First-principles data

According to HSE06, H(i) in aluminium nitride (charge 0, spin 1/2, about C3v symmetry, nucleus: Al with 4 N at 1.88 to 1.90 Å, 3.96 Å from the atom with the most spin, mean of 3 alike) (remark: this charge is never the stable one; the isotropic part lacks core polarization) has an isotropic ²⁷Al HFCC of 27.7 MHz and a ²⁷Al dipolar hyperfine coupling b (A∥ = a_iso + 2b) of 2.71 MHz.

According to r2SCAN on HSE06 geometries, F(O) in theta-aluminum(III) oxide in C2/m (charge 0, spin 1/2, on the O site with 3 Al at a mean 1.79 Å, about Cs symmetry, nucleus: Al with 6 O at 1.84 to 2.01 Å, 3.23 Å from the atom with the most spin, mean of 2 alike) (remark: this charge is never the stable one; the isotropic part lacks core polarization) has an isotropic ²⁷Al HFCC of 31.1 MHz and a ²⁷Al dipolar hyperfine coupling b (A∥ = a_iso + 2b) of 1.41 MHz.